Computed values

antipolar orthorhombic (Pbca) ZrO₂ doped with 12.5 cat.% Y, charge-compensated by oxygen vacancies on 3.12% of the O sites, clamped to the polar phase's (111) plane at 0% biaxial strain, in its own lowest orientation, one quasi-random Zr28Y4O62 cell
functional: r2SCAN+rVV10
remark: not checked against measurements; a more distorted form of the stress-free polar phase is lower
energy relative to the polar Pca21 film: -20.0 meV per formula unit